Simulation summary

r²SCAN predicts that an O atom (bonded to 2 In, 1 Ga and 1 Zn at 1.87 to 2.36 Å) in amorphous phase of InGaZnO$_4$ (3 K/ps quench) (pristine, quenched model 3) (remark: such values missed their lab check; a learned potential made the glass) has a quadrupole coupling C_Q of ¹⁷O of 4.71 MHz and a field-gradient asymmetry η of 0.31.
HSE06 ΔSCF predicts that an N atom (bonded to 3 Si at 1.61 to 1.72 Å; 3.4 Å from the defect's centre; 5.6 Å into the amorphous Si3N4 from the interface at the N face (000-1) of Al0.25Ga0.75N) at an N vacancy (charge -1; 3.4 Å into the amorphous Si3N4 from the interface at the metal face (0001) of Al0.25Ga0.75N) in a stack of Si$_3$N$_4$/Al$_{0.25}$Ga$_{0.75}$N structure with polar interfaces (remark: atoms' shifts narrowly missed their lab check; one small model of the interface; includes this model's interface dipole) has a core-level N 1s binding-energy shift (relative to the mean line inside the Al0.25Ga0.75N without the defect) of -0.49 eV.
ωB97M(2)//PBE0-D3(BJ) gives the gas-phase reaction TiI(NMe2)3 → TiI(NMe2)2 + NMe2 (remark: not checked against measurements) a bond dissociation enthalpy at 298 K of 352.8 kJ/mol.
r²SCAN predicts that Zn on C's site in 4H-SiC (space group P63mc) (4H polytype, hexagonal (h) C site, neutral, 2 unpaired electrons) has an on-site force constant of Zn (softest direction) of 15.9 eV/Å², an on-site force constant of Zn (intermediate direction) of 15.9 eV/Å² and an on-site force constant of Zn (stiffest direction) of 23.1 eV/Å².